{"compound": "GdSnO", "space_group": "P4/nmm", "method": "HSE06 hybrid DFT", "spin polarization near EF [%]": 7.28, "largest atomic spin magnetic moment [μ_B]": 6.939}
{"compound": "gadolinium cuprate (Gd2CuO4)", "space_group": "I4/mmm", "system": "(100) surface, film thickness 3.9 Å", "method": "DFT (PBEsol)", "remark": "doubtful", "spin polarization near EF [%]": 32.00}
{"compound": "VWFe2", "space_group": "P4/mmm", "system": "(110) surface, film thickness 5.8 Å", "method": "DFT (PBEsol)", "spin polarization near EF [%]": -16.34}
{"compound": "CoAl3", "space_group": "Cmcm", "system": "V_Al[0] (12-fold site), 24 atoms per supercell", "method": "r2SCAN+rVV10", "spin polarization near EF [%]": -7.44, "net spin magnetization integrated over the cell [μ_B]": 2.167, "largest atomic spin magnetic moment [μ_B]": 0.500}
{"compound": "Mg14MnBi", "space_group": "P-6m2", "system": "Mn_i[0], 32 atoms per supercell", "method": "DFT (PBEsol)", "remark": "doubtful: this method may have relaxed the cell to another structure than the given one", "spin polarization near EF [%]": -12.46, "net spin magnetization integrated over the cell [μ_B]": 5.821}
{"compound": "MnFeAs", "space_group": "F-43m", "system": "(110) surface, film thickness 3.8 Å", "method": "DFT (PBEsol)", "remark": "doubtful: the average over energy may be far from the value at the Fermi level itself, and can even change the other way", "spin polarization near EF [%]": 40.90}
{"compound": "Ti2CrIr", "space_group": "P4/mmm", "system": "Ir_Cr[0], 32 atoms per supercell", "method": "r2SCAN+rVV10", "spin polarization near EF [%]": -60.80, "largest atomic spin magnetic moment [μ_B]": 1.504}
{"compound": "Mo2V2S5Se3", "space_group": "P1", "system": "In substituting for Mo (next to 3 S and 3 Se), 1 in 4", "method": "HSE06+D3(BJ)", "spin polarization near EF [%]": -33.12, "largest atomic spin magnetic moment [μ_B]": 1.262}